## gas-phase reaction Te(SH)2 → Te(SH) + SH
PBE0-D3(BJ) results
Te-S bond length to the leaving ligand in the reactant: 2.376 Å
overall Wiberg-Mayer bond order between the leaving ligand and the rest of the complex: 0.99
relaxed force constant of the bond that breaks: 198 N/m
q_Bader(leaving ligand) in the reactant: -0.28 e
electronic dissociation energy to unrelaxed fragments: 238 kJ/mol